First-principles data

N12 run on Ni4Pd, (100) surface slab, about 7 Å thick ({211} on the underlying cubic axes), with Fe for the outermost Ni finished: net moment = 0.99 μB/atom
DFT (PBEsol) run on CoSbO4 (C2/c) finished: net moment = 0.33 μB/atom
DFT (PBEsol) run on orthorhombic Fe2Mn(001) surface (Fmmm, no. 69), 6.0 Å film finished: net moment = 1.71 μB/atom
HSE06 hybrid DFT run on Al2Rh3W, (101) surface slab, about 11 Å thick ({301} on the underlying tetragonal axes), with Co for the outermost Al finished: net moment = 0.23 μB/atom
vdW-DF-cx run on monoclinic NiMg4O5(100) surface (C2/m, no. 12), 17.1 Å film finished: net moment = 0.20 μB/atom
vdW-DF-C09 run on tetragonal Pt2MnZr(100) surface (I-4m2, no. 119), 7.8 Å film finished: net moment = 0.92 μB/atom
r2SCAN meta-GGA run on cubic AlPtRhMn(110) surface (F-43m, no. 216), 4.3 Å film finished: net moment = 1.16 μB/atom
DFT (PBEsol) run on tetragonal Pd4Cr (I4/m, no. 87) (remark: not the ground state) finished: net moment = 0.62 μB/atom
DFT (PBEsol) run on Fe5Pt5Pd2 (C2/m), (100) surface, 12.1 Å film finished: net moment = 1.44 μB/atom
HSE06 hybrid DFT run on orthorhombic Cu4Ni3CoMo2Nb6 (Fmm2, no. 42) finished: net moment = 0.04 μB/atom
r2SCAN meta-GGA run on orthorhombic CoAgF4(010) surface (Cmmm, no. 65), 7.2 Å film (remark: not the ground state) finished: net moment = 0.67 μB/atom
HSE06 hybrid DFT run on orthorhombic Ga5NiIr6(001) surface (Immm, no. 71), 19.1 Å film finished: net moment = 0.16 μB/atom
r2SCAN+D3(BJ) run on monoclinic V2ZrTe6 (C2/m, no. 12) finished: net moment = 0.35 μB/atom
DFT (PBEsol) run on orthorhombic Ga5CoIr6(001) surface (Immm, no. 71), 6.4 Å film finished: net moment = 0.02 μB/atom
BLYP run on Fe3SnGe, (10-11) film, about 8 Å thick (on the ordered crystal's own axes), with Os for the outermost Fe finished: net moment = 0.98 μB/atom
HISS run on hexagonal NiRbBr3 (P63/mmc, no. 194) (remark: not the ground state) finished: net moment = 0.40 μB/atom
r2SCAN meta-GGA run on orthorhombic VCuK2Se4(100) surface (Fddd, no. 70), 5.5 Å film finished: net moment = 0.12 μB/atom
r2SCAN meta-GGA run on tetragonal Cu2USi2(100) surface (I4/mmm, no. 139), 7.8 Å film finished: net moment = 0.59 μB/atom
DFT (PBEsol) run on rhombohedral CeRbSe2 (R-3m, no. 166) finished: net moment = 0.25 μB/atom
HSE06 hybrid DFT run on PtCo3Rh, (11-20) surface slab, about 8 Å thick finished: net moment = 1.52 μB/atom
r2SCAN meta-GGA run on tetragonal AgCoZr4(110) surface (P4/mmm, no. 123), 6.8 Å film finished: net moment = 0.38 μB/atom
r2SCAN+rVV10 run on tetragonal ZnNi2Co(100) surface (I4/mmm, no. 139), 7.1 Å film finished: net moment = 0.68 μB/atom
DFT (PBEsol) run on NdNi2Sb2 (P4/nmm), (100) surface, 4.4 Å film finished: net moment = 0.66 μB/atom
optB88-vdW run on Fe5Ir7 (Cmmm) (remark: not the ground state) finished: net moment = 0.99 μB/atom
DFT (PBEsol) run on rhombohedral Ni9Lu2Mg (R3m, no. 160) (remark: doubtful) finished: net moment = 0.14 μB/atom
HSE06 hybrid DFT run on trigonal CuNi2Co2 (P-3m1, no. 164) finished: net moment = 1.19 μB/atom
r2SCAN meta-GGA run on trigonal HfTiCrN3 (P3m1, no. 156) (remark: not the ground state) finished: net moment = 0.33 μB/atom
mBEEF run on tetragonal Ga2Ir3Fe (P4/mmm, no. 123) finished: net moment = 0.71 μB/atom
r2SCAN meta-GGA run on triclinic Pt3Ni3Pd2Fe2 (P1, no. 1) finished: net moment = 1.05 μB/atom
r2SCAN meta-GGA run on rhombohedral RhNiF6(10-10) surface (R-3, no. 148), 4.3 Å film finished: net moment = 0.38 μB/atom
EV93 run on tetragonal CoRh4(110) surface (I4/m, no. 87), 12.5 Å film finished: net moment = 0.64 μB/atom
MS-PBEl run on Ti3VS8 (Immm) finished: net moment = 0.08 μB/atom